First-principles data

compound & space group & system & theory & remark & result & measured \\
\hline
stannite-type copper zinc tin sulphide & - & Sn-site Ca, 1 in 4 & TASK & - & theoretical largest energy gap near the Fermi level 0.815 eV; theoretical energy separation between the highest filled and lowest empty states 0.000 eV & - \\
chalcopyrite cadmium tin diphosphide & - & Sn-site Er, 1 in 8 & GGA-PBEsol & doubtful & net spin magnetic moment per cell 2.784 Bohr magnetons; max. atomic spin moment m_s 2.683 Bohr magnetons & - \\
Ti3Al (trititanium aluminide) & Pm-3n, cubic & Al-site Ga, 1 in 8 & GGA-PBEsol & - & near-Fermi-level density of states (DOS, window half-width ≈ 0.4 eV) 1.387 states/eV per atom & - \\
HgRbF2Br & P2_1/m, monoclinic & (110) facet, 7.8 Å film & r²SCAN & - & ionization potential 6.97 eV & - \\
CrMo4V8 & C2/m, monoclinic & (100) facet, 8.5 Å film & HSE & - & near-Fermi-level density of states (DOS, window half-width ≈ 0.2 eV) 0.626 states/eV per atom & - \\
MnP-type RhSb & - & (001) facet, 12.6 Å film & HSE & - & theoretical electronic band gap 0.00 eV & - \\
AlGa2Ni3 & P-3m1, trigonal & - & GGA-PBEsol & - & ΔE_f -0.50 eV atom⁻¹ & - \\
GeSb2Te4 (GST-124) & Pbam, orthorhombic & - & r²SCAN & doubtful: it includes the strain energy of another functional's geometry & ΔE_f -0.03 eV atom⁻¹ & GeSb2Te4 (phase not stated): formation enthalpy -92 kJ/mol \\